First-principles data

At the DFT-r2SCAN level, intermetallic Ti8CoGa2 in No. 71 shows a field gradient Vzz (Co) of 7.19 ×10²¹ V/m², a field gradient's asymmetry (Co) of 0.35, a quadrupole coupling size (Co) of 73.1 MHz, a highest NQR line (Co) of 15.5 MHz, a field gradient Vzz (Ga) of -2.39 ×10²¹ V/m² and a field gradient's asymmetry (Ga) of 0.90.
At the r2SCAN + spin-orbit coupling level, CsCaCuCl4 in P21/m shows a valence spin splitting of 0.00 meV, a valence spin splitting coefficient α of 0.00 eV Å, a conduction spin splitting of 0.00 meV and a conduction spin splitting coefficient α of 0.00 eV Å.